Computed values

When a surface Si atom (bonded to 3 Si, and to Si of the adsorbate; 1.1 Å below the adsorbate-free surface's top heavy atom) beside reacted SiCl2 (inserted into a surface Si-Si bond) on Si(100)-(2×1):H with H–Si–Si–H dimers (coverage = 0.85/nm2) is calculated with r²SCAN ΔSCF on r²SCAN+rVV10 geometries (remark: its lab check passed, but had no case like this; other products may be lower), the Si 2p3/2 binding energy (referenced to the vacuum level of the adsorbate-free surface, calibrated to one measured line) is 103.86 eV, the Si 2p3/2 core-level shift with respect to the substrate line is 0.01 eV, the initial-state component of the Si 2p3/2 binding energy shift with respect to the substrate line is -0.05 eV and the final-state component of the Si 2p3/2 CLS (referenced to the substrate line) is 0.06 eV.

We ran PBEsol ΔSCF on r²SCAN+rVV10 geometries on a Si atom (in C3H9Si; bonded to 3 C, and to O of the surface) of the adsorbed product of the step O-H* + SiMe3(NMe2) → O-SiMe3* + HNMe2 on α-quartz SiO2(10-10) with 7.6 vicinal silanols per nm² (coverage = 0.76/nm2) (remark: its lab check passed, but had no case like this; the product may have lower forms) and found that its Si 2p3/2 binding energy (referenced to the vacuum level of the adsorbate-free surface, calibrated to one measured line) is 106.48 eV and its Si 2p3/2 core-level shift with respect to the substrate line is -2.05 eV.